Calculated properties

BaSrSnO$_4$ (space group Cmcm)
functional: PBEsol
G$_{VRH}$: 56.68 GPa
E$_{Hill}$: 146.1 GPa
polycrystalline Poisson's ratio ν (Hill average): 0.289
aggregate compressional wave velocity V$_P$: 5.530 km/s
transverse elastic wave velocity in the polycrystal: 3.013 km/s

CsLuTeSe (space group R3m)
functional: PBEsol
G$_{VRH}$: 20.63 GPa
E$_{Hill}$: 51.67 GPa
second-order elastic constant C$_{11}$: 58.75 GPa
second-order elastic constant C$_{12}$: 20.87 GPa
second-order elastic constant C$_{13}$: 20.62 GPa